Calculated properties

Bi2FeO6 in P42/mnm by r2SCAN => sizes of spin moments (with spin-orbit coupling, Fe) 3.71 μB
LaBiCu2O2Se2 in P4mm, lanthanum monovacancy, growth conditions most conducive to defect formation by r2SCAN with HSE06 band edges => formation energy with Fermi level in mid gap 1.21 eV
MgPtSi (100) surface in Pnma, Mg-terminated, with Pt beneath by r2SCAN => work function 3.34 eV
Na2Hf(OH)6 (01-12) surface in R-3, H-terminated, with O and Na beneath by r2SCAN+rVV10 => empty surface states below conduction bottom 0.50 eV, tensile surface stress averaged over directions 0.3 N/m